ordered Ag$_{2}$Te$_{0.5}$Se$_{1.5}$S (Cm)
functional: PET-OMat-S (machine-learned potential)
incompressibility: 54 GPa

LaSc2Al3 (P4/mmm)
functional: DFT-PBEsol
incompressibility: 70 GPa

RuFeIr$_{3}$ (C2/m)
functional: DFT-PBEsol
incompressibility: 313 GPa

GaAlIn4P3Sb3 (Pmm2)
functional: DFT-PBEsol
incompressibility: 56 GPa

Sr$_{2}$CaAg$_{3}$ (P$\bar{3}$m1)
functional: DFT-PBEsol
incompressibility: 36 GPa

Zr$_{6}$SiGe$_{5}$ (C2)
functional: PET-OMAD-S (machine-learned potential)
incompressibility: 126 GPa

NaHgPbSb (F-43m)
functional: DFT-PBEsol
incompressibility: 38 GPa

Ir4PbGe3 (Pm)
functional: PET-OMAD-S (machine-learned potential)
incompressibility: 151 GPa

InGaNAs (Cm)
functional: PET-OMAD-S (machine-learned potential)
incompressibility: 86 GPa

BeZn$_{3}$TeS$_{3}$ (R3m)
functional: DFT (r2SCAN)
incompressibility: 74 GPa

ZrTa$_{5}$Nb$_{4}$ (P4/mmm)
functional: PET-MAD-S 1.6 (machine-learned potential)
incompressibility: 117 GPa

Pr$_{2}$Pt$_{2}$In (P4/mbm)
functional: PET-OMat-S (machine-learned potential)
incompressibility: 85 GPa

TaPt$_{8}$ (I4/mmm)
functional: EAM (force field)
incompressibility: 247 GPa

Hf$_{2}$RhAl$_{3}$ (R$\bar{3}$m)
functional: MACE-MPA-0 (machine-learned potential)
incompressibility: 138 GPa

Tl4STe (P-1)
functional: PET-MAD-S 1.6 (machine-learned potential)
incompressibility: 17 GPa

Sc$_{3}$Ru$_{2}$Co (Cmmm)
functional: DFT-PBEsol
incompressibility: 148 GPa

SrAlGaS4 (I222)
functional: DFT (r2SCAN)
incompressibility: 40 GPa

Sc$_{2}$Pd$_{4}$ZnIn (R$\bar{3}$m)
functional: PET-OMAD-S (machine-learned potential)
incompressibility: 128 GPa

IrPdNi4Ge4Si2 (I4mm)
functional: DFT (r2SCAN)
incompressibility: 157 GPa

Mg$_{2}$LaAu$_{4}$Zn (R$\bar{3}$m)
functional: DFT-PBEsol
incompressibility: 89 GPa

CdI2-type silicon(IV) sulfide
functional: rVV10
incompressibility: 46 GPa

Y$_{2}$Cu$_{3}$Al$_{2}$ (C2/m)
functional: DFT (r2SCAN)
incompressibility: 87 GPa

YPt2Ga (P63/mmc)
functional: SevenNet-l3i5 (machine-learned potential)
incompressibility: 121 GPa

Cu3ScIn2O6 (C2/m)
functional: DFT (r2SCAN)
incompressibility: 142 GPa

Hf2Te3Se3 (Pm)
functional: r2SCAN+D3(BJ)
incompressibility: 38 GPa

AgSbSeS2 (Cm)
functional: PET-OMat-S (machine-learned potential)
incompressibility: 29 GPa

AgAuTe (C2/m)
functional: DFT-PBEsol
incompressibility: 38 GPa

Ag$_{2}$PbMnCl$_{6}$ (R$\bar{3}$)
functional: PET-OMat-S (machine-learned potential)
incompressibility: 31 GPa

Ga$_{6}$P$_{5}$Sb (Cm)
functional: MACE-MPA-0 (machine-learned potential)
incompressibility: 68 GPa

MoFe3Co (P1)
functional: DFT (r2SCAN)
remark: doubtful
incompressibility: 199 GPa

Y2Ir6B (Fm-3m)
functional: hybrid DFT (HSE06)
incompressibility: 248 GPa

Ca4Zn4AsP3H4 (Cm)
functional: PET-OMat-S (machine-learned potential)
incompressibility: 57 GPa